intermetallic FeCo₅ (P-62m), Mn dopant on a Fe site, 1 in 6 by r2SCAN => D(E) averaged from about 0.4 eV below to about 0.4 eV above EF 0.959 states/eV per atom, spin polarisation of the electronic states near the Fermi level -72.00 %, total magnetization of the cell 67.83 μB, largest on-site spin moment 3.335 μB